I4/mmm Ca4P2O (110)/I-42d CuGaS2 (101) was studied in r2SCAN+rVV10, where its work of separation equals 1.14 J/m², its shortest distance across equals 2.13 Å and its interface dipole equals -2.29 eV.

Within r2SCAN+rVV10, Fm-3m NdS (100)/Fm-3m Co2FeAl (100) is found to have a work of separation of 1.38 J/m², a shortest distance across of 3.01 Å and a contact potential of -1.69 eV.

Within r2SCAN+rVV10, C2/m NbAs2 (001)/Pm-3m NdZn (110), coincidence cell 4 is found to have a work of separation of 3.14 J/m², a shortest distance across of 2.44 Å and a contact potential of 1.79 eV.

Within r2SCAN+rVV10, Fm-3m Na2Te (110)/I-42d CuInSe2 (110), coincidence cell 2 is found to have a work of separation of 0.466 J/m², a shortest distance across of 2.62 Å and an interface dipole of -1.08 eV.

P6/mmm LaGa2 (0001)/Pnma BeAl2O4 (100) was studied in r2SCAN+rVV10 (remark: this method failed a lab check: work of separation), where its work of separation equals 2.02 J/m².

Within r2SCAN+rVV10, Ia-3 Mg3P2 (110)/Fd-3m ZnGa2O4 (110) is found to have a work of separation of 2.02 J/m², a shortest distance across of 1.96 Å and an interface dipole of -0.747 eV.

Within r2SCAN+rVV10, I4/mmm Ca4Bi2O(001) on Pbam Bi2Al4O9(010) is found to have a work of separation of 0.590 J/m², a shortest distance across of 2.23 Å and an interface dipole of 1.26 eV.

P-4m2 InGaP2 (001) [zincblende (100)]/P6_3mc ZnS (10-10) [4H polytype] was studied in r2SCAN+rVV10, where its work of separation equals 0.664 J/m², its shortest distance across equals 2.34 Å and its interface dipole equals -0.485 eV.

Pnma GdScO3 (100)/F-43m BP (110) was studied in r2SCAN+rVV10, where its work of separation equals 1.80 J/m², its shortest distance across equals 1.46 Å and its interface dipole equals -2.10 eV.

Within r2SCAN+rVV10, R-3 BiI3(01-12) on P21/m ZrSe3(001) is found to have a work of separation of 0.191 J/m², a shortest distance across of 3.61 Å and an interface dipole of 0.229 eV.

Within r2SCAN+rVV10, Fm-3m TiN (100)/F-43m TiNiSn (100) (remark: this method failed a lab check: work of separation) is found to have a work of separation of 1.98 J/m².

Within r2SCAN+rVV10, I4_1/amd Sn (100)/P6/mmm YB2 (10-11), coincidence cell 4 is found to have a work of separation of 1.84 J/m², a shortest distance across of 2.33 Å and a contact potential of 0.936 eV.

Within r2SCAN+rVV10, R-3m Ti5Al2C3 (0001)/P6_3/mmc MoS2 (0001) (remark: this method failed a lab check: work of separation) is found to have a work of separation of 2.99 J/m².

P4/nmm SnO (001)/Cmcm NaAlF4 (010) was studied in r2SCAN+rVV10, where its work of separation equals 0.183 J/m², its shortest distance across equals 3.44 Å and its interface dipole equals 0.0704 eV.

Fm-3m Pt (110)/Pm-3m LaAlO3 (110) was studied in r2SCAN+rVV10 (remark: this method failed a lab check: work of separation), where its work of separation equals 1.85 J/m².

Within r2SCAN+rVV10, P-6m2 LiPd(10-11) on P-31m BaSb2O6(10-11) (remark: this method failed a lab check: work of separation) is found to have a work of separation of 1.92 J/m².

Within r2SCAN+rVV10, P63/mmc WS2(0001) on P-3m1 Mg3Sb2(10-11) is found to have a work of separation of 0.348 J/m², a shortest distance across of 2.70 Å and an interface dipole of 0.341 eV.

I4/m Nb5Te4 (100)/Fm-3m CeO2 (110) was studied in r2SCAN+rVV10 (remark: this method failed a lab check: work of separation), where its work of separation equals 0.707 J/m².

Within r2SCAN+rVV10, P63/mmc Ta2GaC(0001) on P63/mmc Ta2AlC(0001) is found to have a work of separation of 7.05 J/m², a shortest distance across of 3.02 Å and a contact potential of -0.0295 eV.

I-42d ZnSnP2 (110)/I-42d CuInS2 (110) was studied in r2SCAN+rVV10, where its work of separation equals 1.64 J/m², its shortest distance across equals 2.23 Å and its interface dipole equals -0.0362 eV.

Within r2SCAN+rVV10, P-6m2 InSe (0001)/P6_3/mmc MoTe2 (0001) is found to have a work of separation of 0.243 J/m², a shortest distance across of 3.73 Å and an interface dipole of 0.0983 eV.

Within r2SCAN+rVV10, P-3m1 ZrS2 (0001)/I-42m Cu2CdSiTe4 (001) is found to have a work of separation of 0.379 J/m², a shortest distance across of 2.27 Å and an interface dipole of 0.874 eV.

Within r2SCAN+rVV10, Fm-3m Pt (110)/C2/m Ti8Se3 (001) is found to have a work of separation of 4.78 J/m², a shortest distance across of 2.36 Å and a contact potential of 1.70 eV.

Within r2SCAN+rVV10, Pnma PtGe (011)/P-42_1c Pd4S (110) is found to have a work of separation of 3.00 J/m², a shortest distance across of 2.45 Å and a contact potential of 0.0819 eV.